At the PBEsol level, the (11-20) surface plane of AuCuSn2 in P-3m1 (film thickness 6.5 Å) (remark: doubtful: it includes the strain energy of another functional's geometry) shows a surface energy per unit area of 0.91 J/m².

According to PBEsol, the (100) surface of Te8S in C2 (7.4 Å film) has a theoretical E_g (direct) of 0.829 eV.

According to PBE0, Ta2NbVO10 in Pm has a theoretical widest gap in the density of states around E_F of 3.726 eV and a theoretical ε(lowest unoccupied) − ε(highest occupied) of 3.726 eV.

According to PET-OMAD-S (machine-learned potential), a neutral Si-on-Ge antisite defect in GeSiCSn in P3m1 (36-atom cell, chemical potentials of the pure elements) has a defect formation energy of -0.04 eV.

At the PBE level, TiMoN2 in P-3m1 shows an electronic DOS in a window of about ±0.2 eV centered on the Fermi energy of 0.271 states/eV per atom and a Fermi-surface average of v_F of 3.659 10⁵ m/s.

At the optB88-vdW level, ordered W0.5Mo0.5HfS2.5Se1.5 in Pm shows an electronic DOS in a window of about ±0.4 eV centered on the Fermi energy of 0.543 states/eV per atom and an excess enthalpy over a mechanical mixture of Pm WMo3S5Se3 and Pm WHf3S5Se3 of 57.68 meV per atom.

At the PBE+D3 level, the (110) surface plane of Cs2LiCl3 in Cmcm (film thickness 12.6 Å) shows an EA of 1.19 eV.

According to r2SCAN, a two-dimensional crystal of TiSnS2Se2 in C2/m (1 monolayer) has a work function Φ of 6.00 eV.